Calculations on La on Hf's site next to Sn on Hf's site in monoclinic HfO2 (space group P21/c) (charge 0, spin 1/2, about C1 symmetry, nucleus: O with 3 Hf at 2.05 to 2.12 Å, 2.7 Å from the atom with the most spin) with HSE06 yield a spin-up minus spin-down p occupation in the atom's PAW sphere of 0.022 electrons.

With HSE06 ΔSCF on r2SCAN+rVV10 geometries, we obtain for a C atom (bonded to 2 H, C and Al; one of 2 alike) of intact adsorbed AlEt3 on clean AlN(101̄0) (coverage 1.08 × 10¹⁴ cm⁻²) (remark: its lab check passed, but had no case like this; partly dissociated, with a bond stretched by over 18%; at best metastable, as a reacted form is lower) a binding energy E_b of the carbon 1s level with respect to the vacuum level of the surface without adsorbates (calibrated to one measured line) of 288.60 eV.

With PBEsol, we obtain for polar orthorhombic (space group No. 29) ZrO₂ with Mg on 3.12% of cation sites, compensating V_O on 1.56% and uncompensated V_O on 1.56% of O sites (fully relaxed at zero stress, one Zr₃₁MgO₆₂ special quasirandom structure, uniform switching path that exchanges the polar and spacer layers) (remark: the same calculation in r2SCAN+rVV10 missed its lab check; real films switch at far lower fields) a forward intrinsic coercive field (maximum-slope estimate from the switching path) of 8.8 MV/cm and an intrinsic coercive field for backward switching, from the steepest slope of the energy path of 4.2 MV/cm.

With r2SCAN, we obtain for substitutional Ti at the Al site of the Σ5 (210)[001] symmetric tilt grain boundary in CsCl-type RuAl (most stable solute configuration, Γ = 1/1.19 atoms/nm²) a shortest Ti-Ru distance from the solute of 2.57 angstrom, a shortest Ti-Al distance from the solute of 2.83 angstrom, a Ti solute charge from Bader analysis of 1.49 e and a Voronoi cell volume of the Ti solute of 14.6 Å3.

With PBEsol, we obtain for Ta diffusion along the coincidence interface of Mo(001) with TiN(001) (matched at 8:9 surface cells, rotated by 45°, TiN strained by -0.7% and -0.7%) (remark: the same calculation in r2SCAN missed its lab check; an idealized interface; may depend on the cell's width) an activation energy in the easiest direction minus the bulk value of -1.48 eV and an effective boundary activation energy with segregation, Q_gb + E_seg, minus the bulk activation energy (lowest-Q direction) of -1.88 eV.

With r2SCAN, we obtain for bulk GaSb (F-43m) in which Ge substitutes for 6.25% of the Sb (N_Ge = 1.1×10²¹ cm⁻³) (non-SOC calculation, ordered array of charge-neutral dopants, undoped r2SCAN+rVV10 cell parameters) (remark: not checked against measurements) a Fermi level position below the VBM in a rigid-band model of the undoped host with the same number of holes of 0.388 eV and a density of states at the Fermi energy for a rigid-band model of the pristine host with equal hole density of 4.8e+21 per eV per cm³.

With ωB97M-V//r2SCAN+rVV10, we obtain for the reaction La* + 3 Htfac(g) → La vacancy holding 3 H + La(tfac)3(g) (tfac = trifluoroacetylacetonate) at a top La atom (originally bonded to 6 O) on pristine hexagonal La₂O₃(0001) (1.20 nm² slab cell) (remark: r2SCAN+rVV10 missed its lab check on which materials etch) an overall ΔE per removed atom of -2.27 eV.

Calculations on the V_N–Ti_Si complex in β-Si₃N₄ (space group P6₃/m) (charge q = +3, host site N (CN 3, d(N–Si) = 1.73 Å)) with r2SCAN (remark: such values missed their lab check) yield a ΔE_B(N 1s) relative to the perfect crystal (initial state, mean of 3 atoms 1.9 Å from the defect centre) of 1.49 eV, an initial-state shift in N 1s core-electron binding energy (ΔCEBE) from its perfect-crystal value, for a single atom 3.1 Å from the defect center of 2.20 eV, a ΔE_B(N 1s) relative to the perfect crystal (initial state, mean of 2 atoms 3.2 Å from the defect centre) of 1.56 eV, an initial-state shift in N 1s core-electron binding energy (ΔCEBE) from its perfect-crystal value, for a single atom 3.3 Å from the defect center of 2.28 eV, an initial-state shift in N 1s core-electron binding energy (ΔCEBE) from its perfect-crystal value, for a single atom 3.6 Å from the defect center of 1.95 eV and a ΔE_B(N 1s) relative to the perfect crystal (initial state, mean of 2 atoms 4.1 Å from the defect centre) of 1.96 eV.